## F⁻ production by DEA to gas-phase GaF2 with GaF as the neutral fragment
B2GP-PLYP-D3(BJ)//ωB97X-D3(BJ) results
remark: not checked against measurements
thermodynamic threshold (T = 0 K): -0.43 eV

## electron-induced heterolytic cleavage WSCl4 → WSCl3⁺ + Cl⁻ in the gas phase
CCSD(T)//ωB97X-D3(BJ) results
remark: not checked against measurements; some of this molecule's thresholds have a large triples correction
thermodynamic threshold (T = 0 K): 7.03 eV

## gas-phase dissociative ionization e⁻ + BMe2(OSiH3) → BMe2 + SiH3O⁺ (rearranged) + 2 e⁻
ωB97M-V//ωB97X-D3(BJ) results
remark: not checked against measurements
thermodynamic threshold (T = 0 K): 12.58 eV

## the gas-phase dissociative electron attachment e⁻ + Sn(tBu)(NMe2) → Sn(NMe2)⁻ + tBu
B2GP-PLYP-D3(BJ)//ωB97X-D3(BJ) results
remark: not checked against measurements
thermodynamic threshold (T = 0 K): 1.35 eV

## electron-attachment-induced fragmentation of vapor-phase HfCl4 into HfCl3⁻ and neutral Cl
B2GP-PLYP-D3(BJ)//ωB97X-D3(BJ) results
remark: not checked against measurements
thermodynamic threshold (T = 0 K): 3.92 eV

## gas-phase ion-pair formation e⁻ + SiH2(iPr) → SiH(iPr)⁺ + H⁻ + e⁻
B2GP-PLYP-D3(BJ)//ωB97X-D3(BJ) results
remark: not checked against measurements
thermodynamic threshold (T = 0 K): 10.19 eV

## gas-phase dissociative electron attachment e⁻ + CH2tBu → tBu⁻ + CH2, parent molecule: neopentyl radical
ωB97M-V//ωB97X-D3(BJ) results
remark: not checked against measurements
thermodynamic threshold (T = 0 K): 4.16 eV

## electron-induced heterolytic cleavage SiHClBr → SiHCl⁺ + Br⁻ in the gas phase
r2SCAN-D4//ωB97X-D3(BJ) results
remark: not checked against measurements
thermodynamic threshold (T = 0 K): 8.59 eV

## Ga(OH)⁺ formation from gas-phase GaF(OH) (e⁻ + GaF(OH) → Ga(OH)⁺ + F + 2e⁻)
ωB97M-V//ωB97X-D3(BJ) results
remark: not checked against measurements
thermodynamic threshold (T = 0 K): 12.75 eV

## electron-attachment-induced fragmentation of vapor-phase SiH2BrI into SiH2I⁻ and neutral Br
r2SCAN-D4//ωB97X-D3(BJ) results
remark: not checked against measurements
thermodynamic threshold (T = 0 K): 1.77 eV

## gas-phase dissociative electron attachment e⁻ + YEtCl2 → YCl2 + C2H5⁻
CCSD(T)//ωB97X-D3(BJ) results
remark: not checked against measurements
thermodynamic threshold (T = 0 K): 3.04 eV

## gas-phase dissociative electron attachment e⁻ + Rh(OMe) → Rh + OCH3⁻
CCSD(T)//ωB97X-D3(BJ) results
remark: not checked against measurements; a ground state's spin is unsure; an atom's spin-orbit lowering may be too small
thermodynamic threshold (T = 0 K): 1.01 eV

## the gas-phase dissociative ionization e⁻ + Ir(CO)(NH3) → Ir(NH3)⁺ + CO + 2 e⁻
r2SCAN-D4//ωB97X-D3(BJ) results
remark: not checked against measurements
thermodynamic threshold (T = 0 K): 10.84 eV

## gas-phase dissociative electron attachment e⁻ + HfCl2(OEt) → HfCl2 + OEt⁻
r2SCAN-D4//ωB97X-D3(BJ) results
remark: not checked against measurements
thermodynamic threshold (T = 0 K): 3.81 eV

## the gas-phase ion-pair formation e⁻ + nHexNH2 → CH3CH2CH2CH2CH2CH2⁺ (rearranged) + NH2⁻ + e⁻, parent molecule: hexylamine
PBE0-D3(BJ)//ωB97X-D3(BJ) results
remark: not checked against measurements
thermodynamic threshold (T = 0 K): 9.79 eV

## the gas-phase dissociative electron attachment e⁻ + SiMe3(Me-amd) → SiMe2(Me-amd)⁻ (rearranged) + CH3, Me-amd: N,N'-dimethylacetamidinato
ωB97M-V//ωB97X-D3(BJ) results
remark: not checked against measurements
thermodynamic threshold (T = 0 K): 2.78 eV

## electron-induced heterolytic cleavage HfH4 → HfH3⁺ + H⁻ in the gas phase
B2GP-PLYP-D3(BJ)//ωB97X-D3(BJ) results
remark: not checked against measurements
thermodynamic threshold (T = 0 K): 10.12 eV

## the gas-phase ion-pair formation e⁻ + NEt → CH3CHN⁺ (rearranged) + H⁻ + e⁻, parent molecule: ethylnitrene
B2GP-PLYP-D3(BJ)//ωB97X-D3(BJ) results
remark: not checked against measurements
thermodynamic threshold (T = 0 K): 7.11 eV

## loss of neutral PF3 on electron ionization of gas-phase Pt(PF3) to leave Pt⁺ and 2 free electrons
PBE0-D3(BJ)//ωB97X-D3(BJ) results
remark: not checked against measurements; includes a large, rough spin-orbit shift
thermodynamic threshold (T = 0 K): 11.88 eV

## Rh(CO)2⁺ formation from gas-phase RhF(CO)2 (e⁻ + RhF(CO)2 → Rh(CO)2⁺ + F + 2e⁻)
r2SCAN-D4//ωB97X-D3(BJ) results
remark: not checked against measurements; a ground state's spin is unsure
thermodynamic threshold (T = 0 K): 12.58 eV

## the gas-phase dissociative electron attachment e⁻ + BMe2F → BMeF + CH3⁻
CCSD(T)//ωB97X-D3(BJ) results
remark: not checked against measurements
thermodynamic threshold (T = 0 K): 4.45 eV

## gas-phase dissociative electron attachment e⁻ + MoCl4(OEt) → MoCl4⁻ + OEt
PBE0-D3(BJ)//ωB97X-D3(BJ) results
remark: not checked against measurements; a structure keeps a stray imaginary mode
thermodynamic threshold (T = 0 K): -0.53 eV

## the gas-phase dissociative electron attachment e⁻ + Te(iPr)Cl → Te(iPr) + Cl⁻
CCSD(T)//ωB97X-D3(BJ) results
remark: not checked against measurements; a structure keeps a stray imaginary mode
thermodynamic threshold (T = 0 K): -0.88 eV

## dissociative ionization channel e⁻ + PbH3 → PbH2⁺ + H + 2e⁻ (gas phase, cation as an ion–neutral complex)
CCSD(T)//ωB97X-D3(BJ) results
remark: not checked against measurements
thermodynamic threshold (T = 0 K): 7.99 eV